Crystal, Space group, System, Method, Remark, Calculated band-gap energy [eV]
CrNbCN, R3m, "(11-20) surface, 6.1 Å film", PBEsol, -, 0.00
Sr6SeTe5(010) surface, C2/m, 20.8 Å slab, HSE06, -, 2.18
TiNb2, Cmcm, "(001) surface, 9.5 Å film", r2SCAN, -, 0.00
ThNiAl(10-10) surface, P-62m, 12.0 Å slab, r2SCAN, -, 0.00
RbCl3(100) surface, P-1, 22.0 Å slab, HSE12s, "doubtful: the run may have ended in a false, metastable or unconverged electronic or spin state", 3.76
MgCdZnTe3, Imm2, "(010) surface, 8.9 Å film", HSEsol+SOC, -, 2.40
AlGaSb2O8, P2, -, HSE06, -, 3.56
HfNiAuAl, P-3m1, -, PBEsol+DMFT, -, 0.00
Pt2NiCu3(001) surface, I41/amd, 22.0 Å slab, HSE06, -, 0.00
Cr2MnZnF8, C2/m, -, HISS, not the ground state, 4.31
FeCo3Ge(110) surface, Cmcm, 7.6 Å slab, PBEsol, -, 0.00
TaNbWSi6, Fmm2, "(100) surface, 9.2 Å film", HSE06, -, 0.00
Ba2SeTe, Pmmn, -, TASK, -, 3.07
ZrTiZnGa(100) surface, I-4m2, 6.2 Å slab, HISS+SOC, -, 0.00
Sr3RuC4, C2/m, -, HSE06, -, 0.00
La3V2N6(101) surface, I4/mmm, 3.8 Å slab, HSE06, -, 0.00